Calculated properties

[TASK on r2SCAN geometries] In_Cd-doped wurtzite CdSe (P63mc, 1.39% of Cd sites, 2.4×10²⁰ cm⁻³), periodic dopant array, charge state q = 0, cell fixed to the undoped r2SCAN+rVV10 lattice, no SOC (remark: not checked against measurements): VBM energy of the doped crystal relative to the pristine VBM, after alignment at the host cores = -0.019 eV, VBM spectral weight = 99 %, In contribution to the valence band maximum = 0.0 %, host-core-aligned shift of the conduction band minimum (CBM) with doping = -0.083 eV, Bloch spectral weight of the CB edge = 96 %, projection of the CBM state onto In = 3.8 %
[rev-vdW-DF2] CH3NCH on the Al-terminated (10-11) surface of Ni2Al3 (remark: this method missed its lab check): formation energy relative to CH4(g), NH3(g) and H2(g) = 0.90 eV